Simulation summary

Hf₂CoCu in P4/mmm, #123; MS-PBEl; degree of spin polarisation around EF: 15.34 %; maximum site-projected spin moment: 1.383 μ_B
FeCo₄Ga₃ in P4/mmm, #123; PBEsol (remark: doubtful); degree of spin polarisation around EF: -10.56 %
UAuCu₄ in F4̄3m, #216, neutral Au antisite on the U site (Au_U), 24 atoms/cell; PBEsol (remark: not the ground state); degree of spin polarisation around EF: 58.84 %
Sr₂MnFeO₆ in P4/mmm, #123; r2SCAN (remark: doubtful); degree of spin polarisation around EF: 40.27 %